- K2PdCu2Cl8 (C2/m): DFT-HSE06 calculated band gap 2.21 eV
- Ba2LaAcO4Cl2 (Amm2): DFT-r2SCAN calculated band gap 3.71 eV
- MoPO5 (C2/c), at 4 GPa: DFT-HSE06 calculated band gap 0.64 eV
- MoZn4Cd2 (I4/mmm): DFT-HSE06 calculated band gap 0.00 eV
- KBa2O6I (R-3), +0.8% strain applied along the [11-20] axis: HLE16 (remark: doubtful: the cells may differ in a second way, such as a distortion that only some of them made, so their differences needn't come from the stated change) calculated band gap 3.35 eV
- Co2NiIn (P4/mmm): DFT-HSE06 calculated band gap 0.00 eV
- In5Ga2PSb6 (R3m), (0001) biaxial strain, ε = -1%: AM05 calculated band gap 0.00 eV
- C8H8ClNO6 (P-1), at 4 GPa: HSEsol calculated band gap 3.23 eV
- HfTi2S6 (P-31m): evGW0@r²SCAN calculated band gap 1.28 eV
- Cs2HfO3 (P21/c): DFT-PBEsol calculated band gap 3.13 eV
- Ag6Cu (R-3): DFT-HSE06 calculated band gap 0.00 eV
- PdAg2F5 (C2/m): DFT-PBEsol calculated band gap 0.00 eV
- Ge2HfCl7F (Cm): DFT-HSE06 calculated band gap 3.93 eV
- MoCo6Ti5 (Cmmm): DFT-PBEsol calculated band gap 0.00 eV
- CsHg4Bi3 (P4/mmm): TASK calculated band gap 0.00 eV
- SrCu2BiF8 (P-1): DFT-HSE06 calculated band gap 0.00 eV
- FeAuSb4 (P2/m), (001) biaxial strain, ε = -3%: PBEsol+DMFT calculated band gap 0.00 eV
- Cd4Zn4Se7Te (P3m1): GW (G0W0@r²SCAN) calculated band gap 0.87 eV
- Mg6SnO8 (Fm-3m), -0.75% biaxial strain in the (001) plane: r²SCAN0 calculated band gap 6.84 eV
- Sc2W (I4/mmm): rMS-RPBEl calculated band gap 0.00 eV
- Fe3CoMn2 (C2/m), +1.6% biaxial strain in the (001) plane, other dimensions held: HSEsol calculated band gap 0.00 eV
- tetrataenite (NiFe), +2.25% strain along [110], no Poisson relaxation: LDA (VWN) calculated band gap 0.00 eV
- changchengite (IrBiS), -1.2% strain applied along the [001] axis: vdW-DF-cx calculated band gap 0.83 eV
- ordered Ga0.5In1.5NSb (Pm), +2.4% strain along [001], no Poisson relaxation: WC calculated band gap 0.00 eV
- Hf2MnOs3 (R-3m), on the lattice of Hf2MnFe3: PBEsol+DMFT calculated band gap 0.00 eV
- ScNbZr6 (P-6m2): DFT-r2SCAN calculated band gap 0.00 eV
- Y2Al3Si2 (C2/m), -2.4% biaxial strain in the (100) plane: HISS calculated band gap 0.00 eV
- Ca5MgTe5S (Cm), +1.5% biaxial strain in the (100) plane: GW (G0W0@r²SCAN) calculated band gap 3.16 eV
- CaIr2In9 (P6/mmm): DFT-r2SCAN calculated band gap 0.00 eV
- ordered PbS0.125Se0.875 (P-6m2): DFT-HSE06 calculated band gap 1.69 eV
- Pb3ZrTi2O9 (Pm), +1.6% strain applied along the [001] axis: B3LYP calculated band gap 3.69 eV
- Sr2LuSbO6 (C2/m): DFT-r2SCAN calculated band gap 4.29 eV